First-principles data

Compound	Space group	Functional	Remark	E_mix (ref. MgCd3S4 and MgHg3S4, both P-4m2) [meV atom⁻¹]
Mg2CdHg5S8	I-42m	r2SCAN50	doubtful: it includes the strain energy of another functional's geometry	0.038
tetragonal MgCdHg2S4	P-4m2, tetragonal	PET-MAD-S 1.6 (machine-learned potential)	-	2.585